DFT results

r²SCAN predicts that C on Si's site next to P on Si's site in 4H-SiC in P63mc (on the quasi-cubic site of Si and the quasi-cubic site of Si, net spin 0 μB at charge +1 and 1 μB at charge 0) (remark: one charge is never the lowest (negative U); such barriers missed their lab check, and real ones can be far lower) has a classical h⁺ capture barrier (CCD curve crossing, q$_{initial}$ = 0) of 1.58 eV.